[DFT-r2SCAN] FeB2O4 in C2/c, neutral O vacancy (4-fold site), 28-atom cell (remark: not the ground state): net spin moment of the cell = 14 μB, largest spin moment on one atom = 3.462 μB
[rVV10] PtSn2Nb2S10 in Cm: formation energy = -0.72 eV/atom
[PET-OMat-S (machine-learned potential)] Ag3BiCa4 in R-3m: bulk modulus = 34 GPa
[MACE-MPA-0 (machine-learned potential)] Ti4NbRu5 in P4/mmm: shear modulus (Hill average) = 78.74 GPa, Young's modulus (Hill average) = 211.2 GPa, elastic constant C11 = 377.7 GPa, elastic constant C12 = 131.0 GPa, elastic constant C13 = 170.0 GPa, elastic constant C33 = 301.0 GPa